Calculated properties

We ran hybrid DFT (HSE06) on a Si dangling bond (backed by two Si and one Ge) with added H near the interface of HfO2/SiO2 on Si0.5Ge0.5(001) strained to Si (0.6 Å into the Si0.5Ge0.5 from interface 1, the upper (001) face of Si0.5Ge0.5 against SiO2) (remark: one site in one model; shallow levels aren't counted; a lower structure may be missing) and found that its stable charge state for EF from EV to EC in Si0.5Ge0.5 is 0.00 e.

When the H-transfer step from adsorbed CH2NH to the Mo(110) surface, CH2NH* → CHNH* + H* is calculated with RPBE//rev-vdW-DF2, the barrier height from the adsorbed reactant to the transition state is 0.41 eV and the transition-state energy relative to the gas-phase reactant is -1.36 eV.

When the reaction cyclo[CCH2CH2CHCHCH2CH2CH]* → cyclo[CCH2CH2CHCCH2CH2CH]* + H* on Ir(111) is calculated with RPBE//rev-vdW-DF2, the barrier height from the adsorbed reactant to the transition state is 0.30 eV.

We ran DFT (r2SCAN) on an O atom (bonded to 2 In and 1 Ga at 1.88 to 2.14 Å) in low-density amorphous InGaZnO4 (5.24 g/cm³) (no defects, quench #6) (remark: such values missed their lab check; a learned potential made the glass; the sign means little, as η is near 1) and found that its ¹⁷O quadrupole coupling C_Q (eQV_zz/h) is 3.98 MHz and its η (EFG) is 0.95.

We ran rev-vdW-DF2 on AlH(acac)(ads) on Rh(111) (acac: acetylacetonate) (remark: this method missed its lab check) and found that its formation energy w.r.t. Al(s) + CH4(g) + H2O(g) + H2(g) is 1.24 eV.

We ran ωB97M-V without VV10//ωB97X-D3(BJ) on gaseous PdOCl (name: chlorooxopalladium) and found that its dipole moment μ is 1.93 D.

We ran DFT (PBEsol) on NaCl-type MgO with 4 Ba substituted for Mg per 16 formula units (one quasirandom arrangement, vanishing stress tensor, sp. gr. P1, pseudocubic directions labeled so that a ≤ b ≤ c) (remark: not checked against measurements; the rock-salt cell is probably only metastable; the rock-salt cell is partly reconstructed) and found that its lattice constant a is 4.603 Å, its b-axis length is 4.736 Å, its c-axis lattice constant is 4.790 Å, its volume per formula unit is 26.06 Å3 and its maximum deviation of the cell angles from 90° is 2.3 deg.

When F occupying the oxygen site in amorphous 10:1:1 In-Ga-Zn oxide (O site originally coordinated by Zn (1.97 Å), two In (2.13 and 2.21 Å) and Ga (2.15 Å)) is calculated with DFT (r2SCAN) (remark: a learned potential made the glass; not checked against measurements; one site in one model), the reaction energy ΔE for V_O (charge +2) + ½F2 → filled site (charge +1) with EF at the conduction band minimum (negative if favourable) is -4.09 eV.

When the gas-phase oxidative addition Pt(CH2CHCH2)2 + NH3 → PtH(CH2CHCH2)2(NH2) is calculated with transition-state theory with Eckart tunneling on PBE0-D3(BJ)//ωB97X-D3(BJ) (remark: the same calculation in ωB97M-V missed its lab check on rates; may be far slower at low pressure), the log10 rate constant (cm3 molecule-1 s-1, 100 °C, high-P limit) is -37.1, the log10 rate constant (cm3 molecule-1 s-1, 200 °C, high-P limit) is -31.9, the log10 rate constant (cm3 molecule-1 s-1, 300 °C, high-P limit) is -28.5 and the log10 rate constant (cm3 molecule-1 s-1, 400 °C, high-P limit) is -26.1.

When Mo(CO)6 adsorbed on a full inhibitor layer of 1-octanethiol (bound by OctSH + OH* → C8H17S* + H2O; 4.5 per nm²), less one molecule per cell, on amorphous Al2O3 with 7.2 OH per nm² (1.11 nm² cell) is calculated with r²SCAN+rVV10 (remark: one patch of a glass that a learned potential made; the slab has a lower form), the closest approach of the molecule's C to any inhibitor H atom is 2.57 Å, the height of the precursor Mo atom above the topmost heavy atom of the undisturbed layer is 1.3 Å and the Bader net charge of the adsorbate is -0.03 e.

When the reaction HfCl4 → HfCl3* + Cl* at a full inhibitor layer of diethyl disulfide (bound by Et2S2 → 2 C2H5S*; 2.5 per nm²) on Ru (0001), bare (1.57 nm² surface unit cell) is calculated with rev-vdW-DF2//r²SCAN+rVV10 (remark: not checked against measurements; the inhibitors move aside, over an unknown barrier), the energy of the adsorbed products relative to the separated reactants is -0.87 eV.

We ran RPBE//rev-vdW-DF2 on AlH2(iPr-amd) adsorbed on Al-terminated θ-CuAl2(001) (iPr-amd: N,N'-diisopropylacetamidinate) (remark: the same calculation in rev-vdW-DF2 missed its lab check) and found that its adsorption energy E_ads (negative = bound) is 0.10 eV and its formation energy w.r.t. Al(s) + CH4(g) + NH3(g) + H2(g) is 8.04 eV.

When the rock-salt TiN(001) / hcp Ru(0001) junction (from bottom to top, interface supercell of 11:16 surface cells, strain no more than 1.5%, close-packed rows 4° off those of the crystal before) is calculated with RPBE (remark: the same calculation in r2SCAN missed its lab check; an idealized interface; a lower structure may exist), the work of adhesion between TiN (bottom) and Ru (top) is 1.36 J/m².

When adsorbed H atom on the bare (111) surface of palladium (surface concentration 0.95E14 cm-2) is calculated with RPBE, the min. d(H–Pd), adsorbate H to surface Pd is 1.81 Å.

We ran rev-vdW-DF2 on F in place of one Si atom 5.1 Å below the Si-terminated C49-TiSi2(021) surface (axes a < c < b) (remark: this method missed its lab check on pure metals; the real surface would probably be partly covered by its own adatoms) and found that its F_Si defect formation energy with chemical potentials fixed by gas-phase HF minus ½ H2 for F and the elemental solid for Si is 2.08 eV.

When an O atom (neighbours In at 2.07 Å (which has 5 O), In at 2.10 Å (5 O), In at 2.43 Å (6 O), In at 2.43 Å (6 O)) in non-crystalline In-Ga oxide of metal composition In:Ga = 3:1 (non-defective cell, melt-quench realization 3, spectrum broadened by 1 eV, photon energies calibrated using the experimental ZnO peak) is calculated with r²SCAN with a full core hole (remark: not checked against measurements; a learned potential made the glass), the O K-edge absorption intensity at the top of peak 1 of 4 (as a cross section) is 1.21 Mb, the peak absorption cross section at the oxygen K edge (2nd peak out of 4) is 0.74 Mb, the peak absorption cross section σ_peak at the oxygen K edge (3rd peak out of 4) is 0.63 Mb and the maximum cross-section of the 4th of 4 peaks in the O K-edge absorption spectrum is 0.37 Mb.

When cleavage of iodine from surface-bound SiCl2I2, with SiCl2I and I both staying adsorbed, on NbSi2(10-12) terminated by silicon is calculated with harmonic transition-state theory on optB88-vdW//rev-vdW-DF2 (remark: the same calculation in rev-vdW-DF2 missed its lab check on barriers; the saddle is mainly another motion than the bond's breaking), the 200 °C forward rate constant, log10(k/s⁻¹) is 10.6, the 300 °C forward rate constant, log10(k/s⁻¹) is 10.9, the 400 °C forward rate constant, log10(k/s⁻¹) is 11.2, the lg(k_rev/s⁻¹) at 300 °C, site-normalised, unit coverages is -2.9 and the base-10 logarithm of the reactive sticking coefficient at 300 °C is -0.4.

When gas-phase elimination of atomic bromine from SnBrI⁺ yielding SnI⁺ is calculated with ωB97M-V//ωB97X-D3(BJ) (remark: not checked against measurements), the D(0 K) is 1.17 eV.

We ran DFT (r2SCAN) on Ir5Mg2SiB2 (P4/mbm) (r2SCAN-relaxed structure) and found that its vF (Fermi-surface average) is 8.38 ×10⁵ m/s.

We ran ωB97M(2)//PBE0-D3(BJ) on the gas-phase reaction Si2H6 → SiH4 + SiH2 (remark: the same calculation in ωB97M-V missed its lab check) and found that its heat of reaction, ΔH, at 298 K is 221.3 kJ mol⁻¹.

When an isolated pair of neutral Cd and Cs atoms (lowest electronic state found, positive if the Cs end is positive) is calculated with scalar-relativistic r²SCAN, the electric dipole moment at an internuclear distance of 0.8 Å is -2.67 D, the electric dipole moment at an internuclear distance of 0.9 Å is 1.78 D, the electric dipole moment at an internuclear distance of 1 Å is 2.76 D, the electric dipole moment at an internuclear distance of 1.1 Å is 4.23 D, the electric dipole moment at an internuclear distance of 1.2 Å is 5.16 D and the electric dipole moment at an internuclear distance of 1.3 Å is 5.80 D.

We ran r²SCAN+rVV10 on initially bare bixbyite In2O3(111), after replacing 5.1 O per nm² by S (surface unit cell of 1.78 nm²) and found that its N_broken (back bonds, per cell) is 0.0.

When the initial uptake of bis(tert-butylimido)bis(dimethylamido)molybdenum with no inhibitor on amorphous Si3N4 surface with 4.3 NH2 and 4.3 NH groups per nm², as against an amorphous SiO2 surface with 4.1 OH groups per nm² (10 Pa precursor partial pressure) is calculated with transition-state theory on rev-vdW-DF2//r²SCAN+rVV10 (no better than guessing on published processes) (remark: this method missed its lab check on sticking probabilities; first steps on ideal surfaces, not a film's selectivity; one patch of a glass that a learned potential made; the slab has a lower form; this approach missed its lab check on selectivity; uptake on SiO2 may be too high), the base-10 logarithm of the uptake rate on Si3N4 normalized to that on SiO2 at 150 °C is -6.9, the base-10 logarithm of the uptake rate on Si3N4 normalized to that on SiO2 at 250 °C is -7.3 and the base-10 logarithm of the uptake rate on Si3N4 normalized to that on SiO2 at 350 °C is -7.6.

When trichloro(cyclopentadienyl)hafnium adsorbed on Pt (111), bare (1.07 nm² supercell, gas pressure 10 Pa) is calculated with transition-state theory on r²SCAN+rVV10 (remark: its electronic state is in doubt), the log10 of the equilibrium fractional coverage by the intact molecule at 250 °C, ignoring reactions is 0.0.

When gaseous ZnMe(OPh)⁻ (doublet, anion of: methyl(phenoxo)zinc) is calculated with ωB97X-D3(BJ), the Hirshfeld charge of the zinc atom is 0.03 e, the Hirshfeld (stockholder) charge of the coordinated methyl group is -0.38 e, the Hirshfeld charge on the phenoxo ligand is -0.66 e, the net Hirshfeld spin population at the Zn site is 0.79, the Hirshfeld spin population on the methyl ligand is 0.15 and the Hirshfeld spin population on the phenoxo ligand is 0.06.

When the reaction AsH3(g) + H* → AsH2* + H2(g) (exchange with a surface group; the molecule's H atom bonds to the surface group's H atom, and the rest of the molecule stays on the surface) at a surface P atom on H-covered GaP(001)-2×2 (dimers with one H each, 1.18 nm² simulation cell) is calculated with r²SCAN+rVV10 (remark: not checked against measurements), the adsorption energy of the reactant before it reacts (negative values mean binding) is -0.27 eV, the reaction energy from separated reactants to separated products is 0.43 eV, the reaction energy from separated reactants to adsorbed products, before desorption is 0.38 eV and the desorption energy of the volatile product is 0.04 eV.

We ran rev-vdW-DF2 on EtCOOH adsorbed on TiN(111), with a full layer of O in the places of the next N, and H on one O in three (non-dissociative adsorption, θ = 1.08 nm⁻²) (remark: not checked against measurements; an idealized termination) and found that its adsorption energy (negative if bound) is -0.96 eV.

We ran r²SCAN-D4//ωB97X-D3(BJ) on the RuCl(CO)3⁻ + Cl dissociation channel of electron attachment to an isolated RuCl2(CO)3 molecule (remark: not checked against measurements) and found that its reaction threshold energy from thermochemistry at 0 K is 0.19 eV.

We ran B3LYP-D4/C-PCM on aqueous H2O2 oxidation of the Ge–H bond in the SiGe model cluster Ge(SiH3)2F–H (3 additional explicit water molecules, 1 M etchant, stepwise oxidation) (remark: this method missed its lab check; ωB97M-V's barriers for Ge and SiGe are far above those from measured etch rates) and found that its free energy rise between the two structures that determine the ωB97M-V barrier (25 °C) is 126.6 kJ mol⁻¹.

When the product complex of the gas-phase abstraction Cu(acac)2 + OH → Cu(CH3C(O)CHC(CH2)O)(acac) + H2O (triplet; acac: acetylacetonate) is calculated with ωB97X-D3(BJ), the entropy relative to the separated reactants at 298 K and 1 bar is -104.2 J/(mol K), the q_Hirshfeld (first reactant fragment) is 0.22 e and the net spin population on the first reactant fragment is 2.00.

We ran r²SCAN+rVV10 on the etch step (*O)2SiF2 + H2(g) → (*O)SiHF2 + *OH (H2 breaking the Si-O back bond; once the site has reacted with 1 HF) on a-SiO2 (4.1 OH/nm²) (site: Si, initial bonds: F 1.57 Å, F 1.58 Å, O 1.60 Å, O 1.61 Å, bond broken: 1.61 Å, cell area: 1.45 nm²) (remark: one patch of a glass that a learned potential made; one site of one small amorphous model; the surface is metastable, as it has a lower form) and found that its length of the new silicon–hydrogen bond in the reaction product is 1.46 Å and its length of the new oxygen–hydrogen bond in the reaction product is 0.97 Å.

When cobalt-doped tetragonal Hf0.5Zr0.5O2 (space group P42/nmc) with Co on 9.38% of its cation sites and compensating vacancies on 4.69% of its O sites (fully relaxed, single Zr15Hf14Co3O61 SQS) is calculated with DFT (PBEsol) (remark: not checked against measurements), the min(apc, bpc, cpc) is 5.054 Å, the intermediate axis length of the pseudocubic unit cell is 5.066 Å and the longest edge of the pseudocubic cell is 5.146 Å.